DFT results

Q: What does r2SCAN+rVV10 give for a regular Al-O bond near the interface of Al2O3 on As-terminated In0.5Ga0.5As(001) (1.0 Å into the amorphous Al2O3 from interface 1, the upper As-terminated (001) face of In0.5Ga0.5As against Al2O3, total charge 0, reaction: Al-O + H2O → Al-OH + H-O) (remark: one path at one site in one model; the bonds that change differ from those named; not checked against measurements)?
A: The reverse barrier is 2.72 eV.

Task: estimate the r2SCAN+rVV10 result for GaMe3 adsorbed on bare bixbyite Y2O3(111) (molecular adsorption, coverage 0.52 nm⁻²) (remark: not checked against measurements).
Answer: adsorption energy E_ads (negative = exothermic) -2.19 eV

Task: estimate the r2SCAN+SOC result for Heusler Ni2HfAl in Fm-3m (remark: not checked against measurements).
Answer: ρ₀λ product (constant mean free path approximation) 9.86 ×10⁻¹⁶ Ω m²

Task: estimate the r2SCAN on r2SCAN+rVV10 geometries result for a surface O atom (bonded to H and 2 Zn, and to Al of the adsorbate; donating an H bond to O; 1.3 Å below the adsorbate-free surface's top heavy atom) beside reacted AlEt3 (split into C4H10Al (on O) and C2H5 (on Ga)) on a-InGaZnO₄ (6.9 OH/nm²) (areal coverage of 0.86 per square nanometer) (remark: one small patch, and a learned potential made the glass; the surface is metastable, as it has a lower form; other products may be lower).
Answer: Bader effective charge of oxygen in the ground state -1.43 e and final-state partial charge on O from Bader analysis, including the charge of the core hole -0.89 e